DFT results

Q: What does rev-vdW-DF2 give for the reaction Zr(N(CH3)2)3(Cp)* → Zr(N(CH3)2)3* + (Cp)* on Si-terminated ZrSi2(021) (axes c < a < b) (remark: this method missed its lab check; the path may rise further; only an estimate, as no saddle converged)?
A: The activation energy from the adsorbed reactant is 1.01 eV and the E$_{TS}$ relative to the gas-phase reactant is -0.36 eV.